r²SCAN predicts that Mo₅Ge₃C [P6₃/mcm] has a magnetization M of 0.00 Bohr magnetons per atom.

PBEsol, for the best-conducting or the mean polarisation gives Zr₂B [P3̄m1] (wavelength: 633, thickness: 10) (remark: above a zero of ε1 at 1.95 eV that is too damped to count) a lowest plasmon excitation energy (polarization-averaged or polarized along the best-conducting direction) of 17.72 eV.

r2SCAN+rVV10 gives bismuth monoxide [R3̄m] a width of the energy window where the principal components of Re ε differ in sign of 1.32 eV, a CIELAB chroma of 13, a L* colour parameter of 69, an a* of -6, a CIE b* of 11 and a minimum principal-axis plasma energy ħω_p,min of 0.71 eV.

Boltzmann equation in r2SCAN gives LuNaO₂ [R3̄m] (temperature: 300) a mean phonon thermal conductivity at room temperature calculated with the r2SCAN functional of 10.9 W/m·K.

r2SCAN+rVV10 predicts that cesium tetrabromomercurate [Pnma] has a magnetization M of 0.00 Bohr magnetons per atom.

HSE06 predicts that LaCd2SbO6 [R3] has a calculated E_g^dir of 3.33 eV, a ρ of 7.14 g/cm³ and a ΔE vs. competing phases of 55 meV/atom.

r²SCAN gives β-magnesium pyrophosphate (remark: without LO-TO splitting) an ω_max(Γ) of 1141 cm^-1.

r2SCAN+rVV10 predicts that bismutohauchecornite (Ni₉Bi₂S₈) has a ΔE_f of -0.42 eV/atom.